{"formula": "In3 Zr1", "sg": "I4/mmm", "case": "(001) facet, ZrIn termination above 2 In and, on the other side, 2 In termination above ZrIn", "xc": "r²SCAN", "mean surface energy γ [J/m^2]": 1.16, "mean tensile surface stress averaged over in-plane directions [N/m]": 1.1}
{"formula": "P2 S8 Zr1", "sg": "P4̄n2", "case": "(001) facet, S termination above a half-occupied layer of S, P and S, from the bulk band edges", "xc": "r2SCAN+rVV10", "E_vac − E_CBM [eV]": 4.7}
{"formula": "Ba1 O9 Rb1 Sc1 Si3", "sg": "P2₁/c", "case": "P substitutional on Si, 4e (0.37, 0.74, 0.06), under optimal growth conditions for forming this defect", "xc": "r2SCAN with HSE06 band edges", "formation energy (charge +1, Fermi level at VBM) [eV]": -3.26, "formation energy (charge -1, Fermi level at VBM) [eV]": 7.18}
{"formula": "O2 Sc1 Se1 Y1", "sg": "P2₁/m", "case": "Mg substitutional on Y", "xc": "r2SCAN with HSE06 band edges", "remark": "further charges may be stable", "(0/-1) level relative to the valence band maximum [eV]": 0.53, "(0/-1) level's depth below the conduction band minimum [eV]": 2.72}
{"formula": "magnesium tungstate", "sg": "C2/c", "xc": "HSE06", "theoretical monolayer band gap [eV]": 5.74}
{"formula": "vanadium pentoxide", "sg": "C2/m", "case": "Cl substitutional on O, crystallographic site 4i, (x, y, z) = (0.15, 0, 0.48)", "xc": "r2SCAN+rVV10 with HSE06 band edges", "remark": "further charges may be stable", "ZPL (h⁺ capture at q = 0) [eV]": 2.67, "lattice relaxation energy for hole capture by the 0 charge state [eV]": 0.37, "mean energy of the phonons coupled to hole capture by a centre of charge 0 [meV]": 89, "lower bound on the Huang–Rhys factor S for hole capture in charge state 0": 4.1, "classical hole capture barrier (q = 0) [eV]": 3.63, "peak emission energy Eem for hole capture at charge 0 (if radiative) [eV]": 2.30}
{"formula": "HoCuIn", "sg": "P-62m", "case": "(10-10) surface, ending in half a plane of HoCuIn over In", "xc": "r²SCAN", "work function [eV]": 4.0}
{"formula": "Hg1 P2", "sg": "P6₃/mmc", "case": "(0001) facet, Hg termination above P and, on the other side, P termination above P", "xc": "r2SCAN+rVV10", "mean surface energy γ [J/m^2]": 0.23, "cleavage energy [meV Å⁻²]": 28.4, "mean tensile surface stress averaged over in-plane directions [N/m]": 0.0}